DFT results

Compound & Symmetry & System & Theory & Mean atomic volume [Å³/atom] \\
\hline
In3Al4P4As3 & R3m & at 4 GPa & DFT-r2SCAN & 22.6 \\
PdAuO2 & No. 10 & - & TM & 13.8 \\